First-principles data

At the r2SCAN level, MgHfN₂ [#156] ((112̄0)-plane biaxial strain: -1.5%, cell clamped out of plane) shows an E(ε) − E(0) of 8.032 meV/atom and an average in-plane stress (tensile positive) of -7.163 GPa.
At the PBEsol level, CaAgAuGeS₄ [#5] shows a length of lattice vector a of 9.558 Å, a lattice parameter b of 7.042 Å, a unit-cell edge length c of 6.591 Å, a theoretical density of 5.153 g/cm^3, an average nearest-neighbour interatomic distance of 2.352 Å and a ∠(a, c) of the conventional cell of 127.5 degrees.
At the r2SCAN level, HfAg [P4/nmm] shows a DOS within ~0.2 eV of EF of 0.525 states/eV per atom, a mean Fermi speed of 4.800 10⁵ m/s, a G_VRH of 56.33 GPa, a VRH-averaged elastic modulus E of 147.5 GPa, a C11 of 177.9 GPa and a C12 of 105.7 GPa.
At the PET-OMAD-S (machine-learned potential) level, ZnO [P3m1] (+1.2% biaxial strain in the (0001) plane) shows an E(ε) − E(0) of 2.354 meV/atom and an average in-plane stress (tensile positive) of 2.658 GPa.
At the PBEsol+DMFT level, Mn₂V₃Pt₂Ni₃ [#123] shows a largest long-lived d-shell local moment in the paramagnetic state of 3.435 Bohr magnetons and a max. d-shell μ_inst of 3.622 Bohr magnetons.
According to r2SCAN, In₃Al₂B₃P₈ [#16] ((010)-plane biaxial strain: +2%, cell clamped out of plane) has a harmonic average of the effective mass of holes over crystal directions of 0.258 mₑ, an E(ε) − E(0) of 10.02 meV/atom and an average in-plane stress (tensile positive) of 4.228 GPa.
At the vdW-DF2 level, SrGa₆ [#221] shows a cell volume per atom of 34.3 A^3/atom.
At the HSE06 level, ordered GaP₀.₅As₀.₅ [#8] (+1% biaxial strain parallel to (010)) shows a theoretical direct gap Eg,dir of 1.841 eV. Experiment gives GaP0.5As0.5 (alloy, F-43m) a smallest direct gap of 2.04 eV (polycrystal, 1e+17 carriers per cm³, 300 K, electroreflectance).
At the r2SCAN level, AgAuIn₂Te₄ [#121] shows a cell volume per atom of 33.7 A^3/atom.
According to SevenNet-l3i5 (machine-learned potential), AgPt2CoAl4 [Cmmm] (remark: doubtful: it relaxed to a cell whose proportions differ from the given one's by over 8%) has a G_VRH of 28.88 GPa, a VRH-averaged elastic modulus E of 81.79 GPa, a ν_VRH of 0.416, a longitudinal wave velocity of the polycrystalline aggregate of 4.572 km s⁻¹, a polycrystalline shear wave velocity of 1.735 km s⁻¹ and a Debye temperature from elastic constants of 241.0 K.
At the PET-OMat-S (machine-learned potential) level, Mn₈V₃CrIr₄ [#221] shows a longitudinal wave velocity of the polycrystalline aggregate of 4.776 km s⁻¹, a polycrystalline shear wave velocity of 2.378 km s⁻¹ and a Debye temperature from elastic constants of 334.4 K.
According to vdW-DF2, MnFe₃Al₂ [#65] has a magnetization M of 0.25 Bohr magnetons per atom.
According to HSE06+D3, Y2H2BrI3 [P-3m1] (P-3m1 order with 5% unlike pairs) has a theoretical density of 5.128 g/cm^3, an average nearest-neighbour interatomic distance of 2.664 Å, a length of lattice vector a of 3.937 Å and a unit-cell edge length c of 30.89 Å.
At the r2SCAN level, Li₁₄MnCuO₉ [#143] shows a cell volume per atom of 9.1 A^3/atom.
At the MACE-MPA-0 (machine-learned potential) level, Ba₄RhP [#12] (+1.6% biaxial strain parallel to (001)) shows a cell volume per atom of 49.1 A^3/atom.
At the r2SCAN level, MgZn₂Te₃ [#9] shows a formation energy of -0.72 eV atom⁻¹.
At the PBEsol level, K₂NbBr₄I₂ [#139] shows a formation energy of -1.30 eV atom⁻¹.
According to rVV10, NiCO₅ [#1] (magnetic configuration: parallel) has a highest spin magnetic moment among all atomic sites of 1.151 Bohr magnetons.
According to HSE06, UCuP₂ [#139] (+3% biaxial strain parallel to (001)) has a DOS within ~0.2 eV of EF of 0.232 states/eV per atom, a spin polarization near EF of 26.36 % and a highest spin magnetic moment among all atomic sites of 1.918 Bohr magnetons.
At the OFR2 level, Sc2In2Se3Te3 [Pm] (at 4 GPa) shows a DOS within ~0.2 eV of EF of 0.264 states/eV per atom.
At the r2SCAN level, ordered W₀.₇₅Mo₀.₂₅Ge₀.₅Si₁.₅ [#6] (+3% strain along [010], no Poisson relaxation) shows an average nearest-neighbour interatomic distance of 2.588 Å, a shortest Mo–neighbor distance in the first coordination shell of 2.596 Å and a distance from molybdenum to the furthest atom in its first coordination sphere of 2.685 Å.
At the TASK level, Ga₄SiC₄ [#186] ((0001)-plane biaxial strain: +1.5%, cell clamped out of plane) shows a theoretical E_gap of 1.36 eV.
According to r2SCAN, Cs2CuIrBr6 [Fm-3m] has a cell volume per atom of 28.8 A^3/atom.
At the r2SCAN level, Tl₂VCl₅Br [#107] (remark: doubtful: the average over energy may be far from the value at the Fermi level itself, and can even change the other way) shows a DOS within ~0.2 eV of EF of 0.504 states/eV per atom.